{"compound": "BiRhBr6", "space_group": "C2", "system": "two-dimensional (2D) nanosheet, 3L", "method": "rVV10", "E_vac − E_VBM [eV]": 6.33}
{"compound": "In2GeTe(110) surface", "space_group": "I-42d", "system": "9.0 Å thin film", "method": "LDA", "E_vac − E_VBM [eV]": 4.71}
{"compound": "Cd4SSe3(010) surface", "space_group": "C2/m", "system": "7.9 Å thin film", "method": "GGA-PBEsol", "E_vac − E_VBM [eV]": 5.06}
{"compound": "In2AlNAs2(100) surface", "space_group": "I-4m2", "system": "5.9 Å thin film", "method": "r²SCAN", "E_vac − E_VBM [eV]": 4.76}
{"compound": "K2HgCl4(010) surface", "space_group": "C2/m", "system": "10.4 Å thin film", "method": "r2SCAN+D4", "E_vac − E_VBM [eV]": 7.34}
{"compound": "HgZn3S3Te(11-20) surface", "space_group": "P3m1", "system": "8.0 Å thin film", "method": "EV93", "E_vac − E_VBM [eV]": 5.18}
{"compound": "KBiS2(10-10) surface", "space_group": "P-3m1", "system": "10.5 Å thin film", "method": "HSE06", "E_vac − E_VBM [eV]": 5.44}
{"compound": "CsRbIn2O2(010) surface", "space_group": "Cm", "system": "7.1 Å thin film", "method": "GGA-PBEsol", "remark": "doubtful: the cells may differ in a second way, such as a distortion that only some of them made, so their differences needn't come from the stated change", "E_vac − E_VBM [eV]": 3.40}